First-principles data

Neutral gallium on the strontium site in Ga2AuRhSr (P4/nmm) (30-atom simulation cell) was studied in PBEsol, where its DOS within ~0.4 eV of EF equals 0.426 states/eV per atom.
Ti5Hf3N8 (R-3m) was studied in r2SCAN, where its DOS within ~0.4 eV of EF equals 0.378 states/eV per atom.